Simulation summary

With r2SCAN, we obtain for BeGa2O4 (P21/m) an electron DOS mass of 0.37 m_0, a minimum directional electron effective mass of 0.36 m_0, a m*$_e$ along the heaviest axis of 0.41 m_0, a CB to CB+1 separation ΔE at the CBM k-point of 2.17 eV, a density of states effective mass of holes m$_{dh}$ of 6.76 m_0 and a hole effective mass in the lightest direction of 2.23 m_0.
Calculations on Ca2AgTa3O10 (I-4m2) with r2SCAN yield an electron DOS mass of 0.90 m_0, a minimum directional electron effective mass of 0.30 m_0, a CB to CB+1 separation ΔE at the CBM k-point of 0.28 eV, a density of states effective mass of holes m$_{dh}$ of 9.03 m_0, a hole effective mass in the lightest direction of 4.12 m_0 and a vertical energy spacing from the valence band edge to the next band below of 0.00 eV.
With r2SCAN+rVV10, we obtain for Pb2IBr2Cl (Pmc21) an electron DOS mass of 1.51 m_0, a minimum directional electron effective mass of 0.31 m_0, a m*$_e$ along the heaviest axis of 2.63 m_0, a CB to CB+1 separation ΔE at the CBM k-point of 0.15 eV, a density of states effective mass of holes m$_{dh}$ of 0.74 m_0 and a hole effective mass in the lightest direction of 0.64 m_0.
Calculations on barium lead sulfide (BaPbS$_2$) (Pm) with r2SCAN+rVV10 yield an electron DOS mass of 0.34 m_0, a minimum directional electron effective mass of 0.21 m_0, a m*$_e$ along the heaviest axis of 0.83 m_0, a CB to CB+1 separation ΔE at the CBM k-point of 0.70 eV, a density of states effective mass of holes m$_{dh}$ of 0.42 m_0 and a hole effective mass in the lightest direction of 0.35 m_0.
With r2SCAN+rVV10, we obtain for orthorhombic Ca$_2$Sn an electron DOS mass of 0.44 m_0, a minimum directional electron effective mass of 0.14 m_0, a m*$_e$ along the heaviest axis of 0.64 m_0, a CB to CB+1 separation ΔE at the CBM k-point of 0.75 eV, a density of states effective mass of holes m$_{dh}$ of 0.55 m_0 and a hole effective mass in the lightest direction of 0.16 m_0.
With r2SCAN+rVV10, we obtain for Rb2TeI6 (Fm-3m) an electron DOS mass of 0.67 m_0, a minimum directional electron effective mass of 0.27 m_0, a m*$_e$ along the heaviest axis of 0.27 m_0, a CB to CB+1 separation ΔE at the CBM k-point of 1.56 eV, a density of states effective mass of holes m$_{dh}$ of 6.51 m_0 and a hole effective mass in the lightest direction of 1.20 m_0.
With r2SCAN, we obtain for Mg2RuH6 (Fm-3m) an electron DOS mass of 2.36 m_0, a minimum directional electron effective mass of 0.69 m_0, a m*$_e$ along the heaviest axis of 0.69 m_0, a CB to CB+1 separation ΔE at the CBM k-point of 2.45 eV, a density of states effective mass of holes m$_{dh}$ of 37.38 m_0 and a hole effective mass in the lightest direction of 8.69 m_0.
With r2SCAN, we obtain for Sb$_2$SiO$_5$ (Cmc2$_1$) an electron DOS mass of 0.51 m_0, a minimum directional electron effective mass of 0.41 m_0, a m*$_e$ along the heaviest axis of 0.61 m_0, a CB to CB+1 separation ΔE at the CBM k-point of 0.36 eV, a density of states effective mass of holes m$_{dh}$ of 5.19 m_0 and a hole effective mass in the lightest direction of 2.39 m_0.
With r2SCAN+rVV10, we obtain for magnesium gallium selenide (Mg$_3$Ga$_4$Se$_9$) (P-3m1) an electron DOS mass of 0.16 m_0, a minimum directional electron effective mass of 0.13 m_0, a m*$_e$ along the heaviest axis of 0.26 m_0, a CB to CB+1 separation ΔE at the CBM k-point of 0.36 eV, a density of states effective mass of holes m$_{dh}$ of 4.21 m_0 and a hole effective mass in the lightest direction of 1.52 m_0.
Calculations on Ag4I3Br (Pm-3m) with r2SCAN+rVV10 yield an electron DOS mass of 0.29 m_0, a minimum directional electron effective mass of 0.29 m_0, a m*$_e$ along the heaviest axis of 0.29 m_0, a CB to CB+1 separation ΔE at the CBM k-point of 0.51 eV, a density of states effective mass of holes m$_{dh}$ of 1.51 m_0 and a hole effective mass in the lightest direction of 0.49 m_0.
With r2SCAN, we obtain for magnesium cadmium oxide (MgCdO$_2$) (Fd-3m) an electron DOS mass of 0.254 m_0, a minimum directional electron effective mass of 0.26 m_0, a m*$_e$ along the heaviest axis of 0.26 m_0, a CB to CB+1 separation ΔE at the CBM k-point of 3.48 eV, a density of states effective mass of holes m$_{dh}$ of 6.567 m_0 and a hole effective mass in the lightest direction of 2.183 m_0.
With r2SCAN, we obtain for melilite-type Sr$_2$ZnSi$_2$O$_7$ an electron DOS mass of 0.45 m_0, a minimum directional electron effective mass of 0.44 m_0, a m*$_e$ along the heaviest axis of 0.50 m_0, a CB to CB+1 separation ΔE at the CBM k-point of 2.00 eV, a density of states effective mass of holes m$_{dh}$ of 2.80 m_0 and a hole effective mass in the lightest direction of 1.93 m_0.